compound & system & method & remark & intrinsic coercive field for forward switching, from the steepest slope of the energy path [MV/cm] & intrinsic coercive field from the maximum slope of the switching path, backward [MV/cm] \\
\hline
polar Pca2₁ phase of HfO$_{2}$ with 12.5 cat.% Y and 12.5 cat.% Nb & σ = 0, Hf$_{24}$Y$_{4}$Nb$_{4}$O$_{64}$ SQS (one configuration), homogeneous P reversal through Pbcm, O anions traversing the metal planes & r2SCAN+rVV10 & this method missed its lab check; real films switch at far lower fields & 16.0 & 16.5 \\
Y-doped polar orthorhombic (Pca2_1) ZrO$_{2}$ with Y on 6.25% of cation sites, compensating vacancies on 1.56% and uncompensated vacancies on 1.56% of the O sites & σ = 0, one Zr$_{30}$Y$_{2}$O$_{62}$ SQS supercell, coherent polarization reversal with polar/spacer layer exchange & LDA & the same calculation in r2SCAN+rVV10 missed its lab check; real films switch at far lower fields & 7.8 & 6.9 \\
wurtzite GaN with La on 8.33% of the cation sites & (0001) film at +1% biaxial strain, one quasi-random Ga44La4N48 cell, uniform polarization reversal through the layered hexagonal structure & r2SCAN+rVV10 & this method missed its lab check; real films switch at far lower fields & 38.8 & 38.2 \\
polar Pca2₁ phase of ZrO$_{2}$ with 3.12 cat.% Ga and 3.12 cat.% Nb & σ = 0, one Zr$_{30}$GaNbO$_{64}$ SQS supercell, coherent polarization reversal with polar/spacer layer exchange & r2SCAN+rVV10 & this method missed its lab check; another path to the same state is lower; real films switch at far lower fields & 13.6 & 13.4 \\
Mg-doped wurtzite ZnO with Mg on 50% of cation sites & film orientation (0001), biaxial strain 0%, one Zn$_{24}$Mg$_{24}$O$_{48}$ SQS, switching path: uniform, via layered hexagonal & r2SCAN+rVV10 & this method missed its lab check; real films switch at far lower fields & 21.8 & 21.9 \\
polar Pca2₁ phase of HfO$_{2}$ with 6.25 cat.% In and 6.25 cat.% Ta & zero external stress, single Hf$_{28}$In$_{2}$Ta$_{2}$O$_{64}$ SQS cell, concerted ferroelectric switching via tetragonal geometry & PBEsol & the same calculation in r2SCAN+rVV10 missed its lab check; real films switch at far lower fields & 17.1 & 17.3 \\
polar orthorhombic (Pca21) HfO2 with Ce on 6.25% of the cation sites & (111) film at +2% biaxial strain, one quasi-random Hf30Ce2O64 cell, uniform polarization reversal with oxygen crossing the cation planes, through Pbcm & r2SCAN & the same calculation in r2SCAN+rVV10 missed its lab check; real films switch at far lower fields & 18.0 & 18.3 \\
noncentrosymmetric orthorhombic Pca2₁ polymorph of HfO$_{2}$ & (111) film, +3% biaxial strain, homogeneous switching via Pbcm with O crossing the cation planes & r2SCAN+rVV10 & this method missed its lab check; real films switch at far lower fields & 17.9 & 17.9 \\
Y-doped polar orthorhombic Hf$_{0.5}$Zr$_{0.5}$O$_{2}$ (Pca2₁) with Y on 6.25% of cation sites and charge-compensating vacancies on 1.56% of O sites & ε = 0% (biaxial), (001) film, Hf$_{15}$Zr$_{15}$Y$_{2}$O$_{63}$ SQS supercell, uniform P reversal, oxygen moving across the cation planes via a Pbcm structure & r2SCAN & the same calculation in r2SCAN+rVV10 missed its lab check; real films switch at far lower fields & 17.9 & 17.4 \\
Sc-doped wurtzite AlN with Sc on 50% of cation sites & film orientation (0001), biaxial strain -1%, one Al$_{24}$Sc$_{24}$N$_{48}$ SQS, switching path: uniform, via layered hexagonal & r2SCAN+rVV10 & this method missed its lab check; real films switch at far lower fields & 14.0 & 13.6 \\
In-doped wurtzite Al$_{0.67}$Sc$_{0.33}$N with In on 2.08% of cation sites & σ = 0, Al$_{31}$Sc$_{16}$InN$_{48}$ SQS (one configuration), homogeneous P reversal, wurtzite → h-BN-like → inverted wurtzite & r2SCAN+rVV10 & this method missed its lab check; real films switch at far lower fields & 12.7 & 12.5 \\
Si-doped polar orthorhombic (Pca2_1) Hf$_{0.5}$Zr$_{0.5}$O$_{2}$ with Si on 6.25% of the cation sites and uncompensated vacancies on 3.12% of the O sites & σ = 0, Hf$_{15}$Zr$_{15}$Si$_{2}$O$_{62}$ SQS (one configuration), homogeneous P reversal through Pbcm, O anions traversing the metal planes & PBEsol & the same calculation in r2SCAN+rVV10 missed its lab check; the polar phase is strongly distorted; real films switch at far lower fields & 28.9 & 17.5 \\
polar Pca2₁ phase of HfO$_{2}$ with 3.12 cat.% Al and 3.12 cat.% Ta & σ = 0, one Hf$_{30}$AlTaO$_{64}$ SQS supercell, coherent polarization reversal with polar/spacer layer exchange & LDA & the same calculation in r2SCAN+rVV10 missed its lab check; real films switch at far lower fields & 17.2 & 17.6 \\
La,Ti-codoped polar orthorhombic (Pca2_1) HfO$_{2}$ with La on 12.5% and Ti on 6.25% of the cation sites and compensating vacancies on 3.12% of the O sites & σ = 0, one Hf$_{26}$La$_{4}$Ti$_{2}$O$_{62}$ SQS supercell, coherent polarization reversal with polar/spacer layer exchange & r2SCAN+rVV10 & this method missed its lab check; the polar phase is strongly distorted; probably an upper bound; real films switch at far lower fields & 9.5 & 2.6 \\
polar Pca2₁ phase of ZrO$_{2}$ with 3.12 cat.% Ga and 3.12 cat.% Ta & σ = 0, Zr$_{30}$GaTaO$_{64}$ SQS (one configuration), homogeneous P reversal through Pbcm, O anions traversing the metal planes & LDA & the same calculation in r2SCAN+rVV10 missed its lab check; real films switch at far lower fields & 13.1 & 12.9 \\
polar orthorhombic (Pca21) ZrO2 with Ge on 6.25% of the cation sites & (111) film at +1% biaxial strain, one quasi-random Zr30Ge2O64 cell, uniform polarization reversal with the polar and spacer layers swapping roles & PBEsol & the same calculation in r2SCAN+rVV10 missed its lab check; real films switch at far lower fields & 6.1 & 6.1 \\